compound  case  theory  remark  Ni-Cl bond length in the transition state (breaking bond) [Å]  magnitude of the TS imaginary frequency with the slab atoms held fixed [cm^-1]  net atomic Bader charges summed over the adsorbate in the transition state [e]  change in forward activation energy on including zero-point energy [eV]
reaction Ni(tmeda)Cl2* → Ni(tmeda)Cl* + Cl* on Ni/Si-terminated NiSi(111) precovered with 2.6 N(CH3)2 per nm²  1.54 nm² cell, tmeda: tetramethylethylenediamine  rev-vdW-DF2  the barrier may be too high, as the path starts above the reactants' lowest state  3.30  51  -0.70  -0.04